Simulation summary

crystal & space group & system & method & remark & result & expt. \\
\hline
BaCoIrO6 & P312 & - & DFT-PBEsol & - & polycrystalline longitudinal sound velocity 4.820 km s⁻¹; speed of sound (shear waves, polycrystal) 2.417 km s⁻¹; elastic-constant Debye temperature T_D 336.6 K & - \\
CuCd2GaS4 & I-4 & - & HSE12s & - & atomic volume 22.0 Å³ per atom & - \\
hexagonal zinc telluride (ZnTe) & P63mc & - & DFT-HSE06 & - & calculated E_g^dir 2.171 eV & ZnTe (F-43m): band gap = 2.26 eV (bulk) \\
rhombohedral Ga1 P1 Zr2 & R-3m & - & DFT-r2SCAN & doubtful & electrical resistivity at 300 K 37.9 μΩ-cm & - \\
tetragonal Cu2 P1 S4 & I-42m & (001)-plane biaxial strain: -1.2% & DFT-r2SCAN & - & density of states within about 0.2 eV of the Fermi energy 0.939 states/eV per atom; E_strained − E_unstrained 0.172 meV atom⁻¹; mean in-plane stress σ_∥ (positive = tensile) -0.148 GPa & - \\
tetragonal Sn4 Te5 Zn1 & I4 & - & DFT (LDA) & - & calculated band gap 0.00 eV & - \\
orthorhombic Pb4 S1 Se1 Te2 & Pmm2 & - & DFT-PBEsol & - & calculated band gap 0.20 eV & - \\
Lu2SSeH2 & P-3m1 & - & DFT-PBEsol & - & electron effective mass 0.25 m₀ & - \\
cubic Ir1 Mg1 Ti1 Zn1 & F-43m & - & r2SCAN+rVV10 & - & ΔE_f -0.51 eV/atom & - \\
LaYCN2O2 & P3m1 & at 5 GPa & HISS+SOC & - & calculated band gap 5.71 eV & - \\
tetragonal Ca1 Pt2 Y1 & P4/mmm & - & SG4 & - & atomic volume 20.6 Å³ per atom & - \\
monoclinic ordered InP0.5Sb0.5 & Cm & - & BLYP & doubtful: it includes the strain energy of another functional's geometry & ΔE_f -0.20 eV/atom & - \\